Computed values

r2SCAN+rVV10 predicts that KAg2AmTe4 [I4mm] has a resistivity times mean free path along worst axis of 486 ×10⁻¹⁶ Ω m² and a spin polarisation of current of -45 %. r2SCAN+SOC predicts that rhombohedral GaPO4 [R-3, rhombohedral] has a valence spin splitting of 0.00 meV, a valence spin splitting coefficient α of 0.00 eV Å, a conduction spin splitting of 0.00 meV and a conduction spin splitting coefficient α of 0.00 eV Å. r2SCAN+SOC gives orthorhombic C8H4N4O2Pb [C2221, orthorhombic] a valence spin splitting of 5 meV and a conduction spin splitting of 3 meV. DFT (r2SCAN) predicts that cubic VWMo2 [Fm-3m, cubic] has a states at the Fermi level per eV per atom of its element (V 3d) of 0.47, a states at the Fermi level per eV per atom of its element (W 5d) of 0.27 and a states at the Fermi level per eV per atom of its element (Mo 4d) of 0.39. DFT (r2SCAN) predicts that SrCuTeO6 [P312] has a shear modulus of 46.0 GPa, a Young's modulus of 120 GPa, a Poisson ratio of 0.30, a density of 5.10 g/cm³, a hydrostatic bulk modulus of 94.4 GPa and a universal anisotropy index of 0.91. DFT (r2SCAN) predicts that tetragonal ScMgSn4 [I4/mcm, tetragonal] has a reflectance (450 nm) of 57 %, a reflectance (550 nm) of 58 %, a reflectance (633 nm) of 61 % and a reflectance (650 nm) of 61 %. DFT (r2SCAN) gives orthorhombic Au4Al [Cmmm, orthorhombic] a states at the Fermi level of 0.27 per eV per atom. DFT (r2SCAN) gives tetragonal LaNi4Sb2 [P42/mnm, tetragonal] an interband ε2 (0.5 eV) of 69, an interband ε2 (0.75 eV) of 42, an interband ε2 (1 eV) of 24, an interband ε2 (1.25 eV) of 21, an interband ε2 (1.5 eV) of 20 and an interband ε2 (2 eV) of 16.